According to OFR2, TiGaSb (P4/nmm) has an average volume per atom of 18.9 Å3/atom.

At the DFT-PBEsol level, MoCoF₆ (#148) (remark: not the ground state) shows a C44 of 31.62 GPa, a largest single-site spin moment (m_max) of 2.442 μ_B, a ν_VRH of 0.210, a polycrystalline longitudinal sound velocity of 3.595 km/s, a polycrystalline shear wave velocity of 2.178 km/s and a Debye temperature from elastic constants of 298.8 K.

According to DFT (LDA), Sn₂Mn₃VC₂ (#156) (remark: doubtful: it includes the strain energy of another functional's geometry) has an E_f of -0.01 eV/atom.

At the DFT-HSE06 level, MgCd₂SeTe₂ (#5) shows a calculated minimum direct band gap of 1.319 eV.

At the rVV10 level, Bi₂Sn₂STe₄ (#160) shows an average volume per atom of 34.1 Å3/atom.

At the PET-OMat-S (machine-learned potential) level, CaPd3B (P4mm) (+3% shear strain between [001] and [110]) (remark: without LO-TO splitting) shows a highest phonon wavenumber at q = 0 (without LO–TO splitting) of 470 cm⁻¹.

According to BLYP, PbRhTiLi (#216) (lattice fixed to that of LiZrRhPb) (remark: without LO-TO splitting) has a highest phonon wavenumber at q = 0 (without LO–TO splitting) of 299 cm⁻¹.

At the DFT-PBEsol level, SnBaSb₂O₈ (#164) (remark: doubtful) shows a hole effective mass m_h* harmonically averaged over directions of 2.036 m_e.

In experiments on unstrained La2S3 (phase not stated), the refractive index is 2.85 (at 589 nm). In experiments on unstrained La2S3 (γ, Th3P4-defect structure, I-43d), the electronic permittivity is 7. At the DFT-r2SCAN level, La2S3 (R-3) (on the lattice of Lu2S3) shows a one-third of the trace of the high-frequency dielectric tensor of 6.271, a directionally averaged long-wavelength refractive index of 2.504 and a refractive index difference n_e − n_o of -0.137.

At the DFT-PBEsol level, 2H-ScCuO2 (P63/mmc) (-2% uniaxial strain along [1-100]) shows a static ε_r of 13.3.

Experiment gives ScB2 (P6/mmm) a = 3.146, c = 3.517 Å (AlB2 type) and a density of 3.642 g/cm³ (AlB2 type). At the DFT-r2SCAN level, AlB2-type ScB₂ (#191) shows a lattice constant a of 3.146 Å, a c-axis length of 3.535 Å, a theoretical density of 3.649 g cm⁻³, a mean nearest-neighbour (NN) spacing of 2.056 Å and a mean nearest-neighbour (NN) distance of scandium for a coordination number of 12 of 2.534 Å.

At the DFT-r2SCAN level, Cu₃Ni₂Zr (#65) shows a lattice constant a of 4.737 Å, a lattice parameter b of 8.203 Å, a c-axis length of 4.039 Å, a theoretical density of 8.447 g cm⁻³, a mean nearest-neighbour (NN) spacing of 2.453 Å and a mean nearest-neighbour (NN) distance of zirconium for a coordination number of 6 of 2.735 Å.

At the PET-OMat-S+D3(BJ) (machine-learned potential) level, SrPbN2 (I-42d) (remark: doubtful: the cell is unstable against strain in DFT) shows a C11 of 186.2 GPa, a C12 of 59.08 GPa, a C13 of 52.03 GPa, a C33 of 62.85 GPa and a C44 of 34.29 GPa.

According to DD-RSH-CAM, PtCsRbF₆ (#149) has a calculated minimum direct band gap of 10.02 eV.

According to DFT-HSE06, Zn₂Y₃Si (#123) has an average volume per atom of 22.5 Å3/atom.

At the Hartree-Fock level, CuYOSe (#129) (under 5 GPa pressure) (remark: without LO-TO splitting) shows a highest phonon wavenumber at q = 0 (without LO–TO splitting) of 560 cm⁻¹.

According to rVV10, W₂SeS₂Te (#8) (+1% uniaxial deformation along [001], cell otherwise fixed) has a calculated E_gap of 0.40 eV.

At the DFT-PBEsol level, NiCd (Pnma) (remark: without LO-TO splitting) shows a highest phonon wavenumber at q = 0 (without LO–TO splitting) of 217 cm⁻¹.

According to DFT-PBEsol, SnSiO₄ (#82) (under 5 GPa pressure) has a calculated minimum direct band gap of 3.411 eV.

At the DFT-HSE06 level, CdNbAu2 (P4/mmm) shows a Debye temperature from elastic constants of 217.1 K.

According to r²SCAN+D3(BJ), SnHf₂S₂Se₄ (#156) (+1.5% isotropic strain within the (0001) plane) has a lattice constant a of 3.785 Å, a c-axis length of 18.20 Å, a theoretical density of 6.294 g cm⁻³, a mean nearest-neighbour (NN) spacing of 2.639 Å, a minimum distance from Sn to its nearest neighbors of 2.610 Å and a longest Sn–neighbour distance in the first coordination sphere of 2.696 Å.

At the DFT-r2SCAN level, Ba2Lu2O5 (P4/mmm) (at 4 GPa) shows an average volume per atom of 16.6 Å3/atom.

At the SevenNet-l3i5 (machine-learned potential) level, MgZnSe2 (R-3m) shows a C11 of 99.85 GPa, a C12 of 65.04 GPa, a C13 of 43.34 GPa, a C33 of 115.5 GPa and a C44 of 9.39 GPa.

According to vdW-DF2, Ni₂RuGe₄ (#166) (remark: doubtful: it includes the strain energy of another functional's geometry) has an E_f of 0.16 eV/atom.

According to DFT-PBEsol, NiRhSi₂ (#99) (remark: doubtful: the cell is unstable against strain in DFT) has a C11 of 209.4 GPa, a C12 of 227.2 GPa, a C13 of 152.1 GPa, a C33 of 378.8 GPa and a C44 of 120.4 GPa.

At the MACE-MPA-0 (machine-learned potential) level, Sn₄PbS₅ (#166) shows a minimum optical phonon frequency ω_min at the Γ point (imaginary modes negative) of -34.30 cm⁻¹.

At the DFT-r2SCAN level, Pd₂K₄Te₃Se (#8) (remark: doubtful) shows an electron band mass of 0.43 m_e.

According to DFT-PBEsol, Al₂GaIn₂P₅ (#119) has an average volume per atom of 22.2 Å3/atom.

At the AM05 level, Na2LiI3Br6 (C2/m) shows a calculated E_gap of 0.97 eV.

At the DFT-PBEsol level, CsNaCrCl6 (P312) shows a magnetization M of 0.22 Bohr magnetons per atom.

At the DFT-PBEsol level, Hf₂N₂O (#139) shows an average volume per atom of 17.0 Å3/atom.

According to PET-OMat-S (machine-learned potential), Sn₂AuAg₂ (#156) (under 3 GPa pressure) (remark: doubtful: the cells may differ in a second way, such as a distortion that only some of them made, so their differences needn't come from the stated change; without LO-TO splitting) has a highest phonon wavenumber at q = 0 (without LO–TO splitting) of 157 cm⁻¹.